Compound	Symmetry	Method	Remark	ΔEf [eV per atom]
MnFe6Pt	P4/mmm	PBE	doubtful: it includes the strain energy of another functional's geometry	0.03
ordered HgS0.2Se0.8	R3m	PET-OMat-S (machine-learned potential)	-	-0.18